Computed values

compound; space group; case; method; remark; result
CuNbO3; C2/m; +3% axial strain in the [100] direction; HSE; -; "distance from oxygen to the furthest atom in its first coordination sphere 2.059 Å; average strain perpendicular to the loading direction -0.669 %"
bismuth indate (BiInO3); Pna21; +2.25% (100) biaxial strain; r²SCAN; -; "distance from oxygen to the furthest atom in its first coordination sphere 2.475 Å; lattice strain Δd/d_0 of the (100) planes -2.107 %"
Sn3GeO8; Immm; -0.8% (001) biaxial strain; HSE; -; "distance from oxygen to the furthest atom in its first coordination sphere 2.077 Å; lattice strain Δd/d_0 of the (001) planes 0.261 %"
C2H6N10O2; P-1; -; HSE06+D3; -; distance from oxygen to the furthest atom in its first coordination sphere 1.303 Å
C4O2Se4; P21/c; +1.5% (010) biaxial strain; HSE06+D3; -; "distance from oxygen to the furthest atom in its first coordination sphere 1.201 Å; lattice strain Δd/d_0 of the (010) planes -0.688 %"
AgTe2O5; C2/c; -1.6% biaxial strain in the (001) plane; r2SCAN+D3(BJ); -; "distance from oxygen to the furthest atom in its first coordination sphere 2.135 Å; lattice strain Δd/d_0 of the (001) planes 1.824 %"
W10O29; P2/m; +3.6% shear strain between [001] and [010]; r²SCAN; doubtful: the result may have an error that comes from the set-up or the analysis; distance from oxygen to the furthest atom in its first coordination sphere 2.233 Å
C3H6O; P21/c; under an applied pressure of 1.5 GPa; r2SCAN+D3(BJ); -; "distance from oxygen to the furthest atom in its first coordination sphere 1.217 Å; ΔV/V_0 -10.05 %"
MgV2O2F8; C2/m; -1% (001) biaxial strain; HSE06+D3; -; "distance from oxygen to the furthest atom in its first coordination sphere 1.544 Å; lattice strain Δd/d_0 of the (001) planes 0.930 %"
Ti3VO8; Immm; -; r²SCAN; -; distance from oxygen to the furthest atom in its first coordination sphere 1.983 Å
N-niobium pentoxide; -; -1.2% (001) biaxial strain; HSE; -; "distance from oxygen to the furthest atom in its first coordination sphere 1.986 Å; lattice strain Δd/d_0 of the (001) planes 0.556 %"
scheelite hafnium germanate; -; under +2.25% shear between [110] and [001]; HSE; -; distance from oxygen to the furthest atom in its first coordination sphere 1.767 Å
ε-bismuth oxide; Pccn; -3.6% (001) biaxial strain; r²SCAN; -; "distance from oxygen to the furthest atom in its first coordination sphere 2.646 Å; lattice strain Δd/d_0 of the (001) planes 1.370 %"
POF; P21; +2.4% uniaxial strain along [001]; HSE06+D3; -; distance from oxygen to the furthest atom in its first coordination sphere 1.643 Å
strontium pyrotantalate (Sr2Ta2O7); Cmc21; +1.5% axial strain in the [010] direction; r²SCAN; -; "distance from oxygen to the furthest atom in its first coordination sphere 2.168 Å; average strain perpendicular to the loading direction -0.253 %"
C10H22MgN4O16P4; P-1; under an applied pressure of 8 GPa; rVV10; -; "distance from oxygen to the furthest atom in its first coordination sphere 1.759 Å; ΔV/V_0 -16.78 %"
CH6N4O4; P21/c; under an applied pressure of 2 GPa; HSE06+D3; -; "distance from oxygen to the furthest atom in its first coordination sphere 1.254 Å; ΔV/V_0 -7.328 %"
PdPtBi2O8; P2/m; -1% (100) biaxial strain; GGA-PBEsol; -; distance from oxygen to the furthest atom in its first coordination sphere 2.411 Å
RbKC2O2; Cmcm; -1.5% uniaxial strain along [010]; HSE; -; "distance from oxygen to the furthest atom in its first coordination sphere 1.296 Å; average strain perpendicular to the loading direction 0.241 %"
C4H4O2; P21; under an applied pressure of 1 GPa; HSE06+D3; -; "distance from oxygen to the furthest atom in its first coordination sphere 1.229 Å; ΔV/V_0 -7.343 %"
MnGa2SbO8; Cmmm; under an applied pressure of 10 GPa; r²SCAN; -; "distance from oxygen to the furthest atom in its first coordination sphere 1.987 Å; ΔV/V_0 -4.213 %"
C6H15N3O7; P21; at 2 GPa; rVV10; -; "distance from oxygen to the furthest atom in its first coordination sphere 1.366 Å; ΔV/V_0 -7.830 %"
La3NbO7; Pnma; +2.4% (100) biaxial strain; r²SCAN; -; "distance from oxygen to the furthest atom in its first coordination sphere 2.487 Å; lattice strain Δd/d_0 of the (100) planes -1.654 %"
C3H20N4O10; Fmm2; under an applied pressure of 2 GPa; r2SCAN+D3(BJ); -; "distance from oxygen to the furthest atom in its first coordination sphere 1.286 Å; ΔV/V_0 -5.795 %"
TeSe3O; P1; +3% axial strain in the [010] direction; GGA-PBEsol; -; "distance from oxygen to the furthest atom in its first coordination sphere 2.143 Å; average strain perpendicular to the loading direction -0.426 %"
La2WO6; Pmn21; -0.75% biaxial strain in the (001) plane; r²SCAN; -; "distance from oxygen to the furthest atom in its first coordination sphere 2.615 Å; lattice strain Δd/d_0 of the (001) planes 0.716 %"
BaCa3O4; Cmmm; at 3 GPa; HSE; -; "distance from oxygen to the furthest atom in its first coordination sphere 2.590 Å; ΔV/V_0 -2.823 %"
C26H28N4O2; P21/c; under an applied pressure of 1 GPa; rVV10; -; distance from oxygen to the furthest atom in its first coordination sphere 1.250 Å
TiV2NbO8; P2/m; under an applied pressure of 2.5 GPa; r²SCAN; -; "distance from oxygen to the furthest atom in its first coordination sphere 2.052 Å; ΔV/V_0 -1.198 %"
molybdenum trioxide (MoO3); Cmcm; -0.8% (100) biaxial strain; r2SCAN+rVV10; -; "distance from oxygen to the furthest atom in its first coordination sphere 1.927 Å; lattice strain Δd/d_0 of the (100) planes 0.128 %"
C18H10Cl2O2S2; P-1; at 2 GPa; HSE06+D3; -; "distance from oxygen to the furthest atom in its first coordination sphere 1.224 Å; ΔV/V_0 -11.55 %"
C4Cl6Ge2O4Ru; P21/c; under an applied pressure of 2 GPa; HSE06+D3; -; "distance from oxygen to the furthest atom in its first coordination sphere 1.131 Å; ΔV/V_0 -14.25 %"